Calculated properties

We ran r²SCAN+rVV10 on an unsupported 6-cation-layer (010) slab cleaved from ferroelectric o-HfO₂ (Pca21) (polar axis c, with 1 × (O replaced by 2 Cl) on each face per 26 Å² cell) (remark: the same calculation in HSE06 missed its lab check; the k-mesh can miss a band edge) and found that its ionization energy (IE) from the bulk VBM to the mean vacuum level of the two faces is 8.91 eV.

We ran r²SCAN+rVV10 on a vacuum-separated Hf₀.₅Zr₀.₅O₂ (001) slab containing 6 cation layers and constructed from the monoclinic structure (space group P21/c) (Hf and Zr in alternate planes, 1×2 cell, bare) (remark: not checked against measurements; the k-mesh can miss a band edge) and found that its ionisation potential averaged over the two faces is 7.92 eV, its electron affinity averaged over both surfaces is 3.51 eV and its calculated energy band gap (counting any surface states) is 4.4 eV.

When an unsupported 8-cation-layer (011) slab cleaved from ferroelectric o-ZrO₂ (Pca21) (polar axis c, with 3 × (O replaced by NH) on each face per 38 Å² cell) is calculated with HSE06 on r²SCAN+rVV10 geometries (remark: not checked against measurements; it may have no barrier to the lower form; sensitive to the arrangement of H; only metastable; the k-mesh can miss a band edge), the ionisation potential at the positive polar surface is 4.62 eV, the IP on the negative side of the polarization is 5.73 eV, the electron affinity (EA) on the face with positive polarisation charge is 0.84 eV, the electron affinity E_vac − EC on the side with negative bound polarization charge is 1.95 eV and the calculated energy band gap (counting any surface states) is 3.8 eV.